Computed values

Formula & Space group & System & Theory & Remark & Result \\
\hline
MgZnO2 & Pmc21 & interstitial Mo, an ordered alloy & DD-RSH-CAM & a lower state may be missing; the guest may have taken a host atom's site; less sure for a partly filled d or f shell; the host's gap may be too wide; this method missed its lab check & E(3+/4+) - E$_{VBM}$ 2.89 eV; E$_{CBM}$ - E(3+/4+) 2.84 eV \\
beta-silicon carbide & - & Co$_{Si}$ defect, net spin 4 μB at charge -1 and 3 μB at charge -2 & DFT (r2SCAN) & the spin is unsure; this method missed its lab check & E(2-/-) - E$_{VBM}$ 1.71 eV; E$_{CBM}$ - E(2-/-) 0.01 eV \\